r2SCAN meta-GGA predicts that orthorhombic Cd3STe3Zn [Pmm2, #25] has an E_f of -0.6 eV/atom.

PET-OMAD-S (machine-learned potential) gives monoclinic HfNb2Ta2 [C2/m, #12] an E_f of 0.0 eV/atom.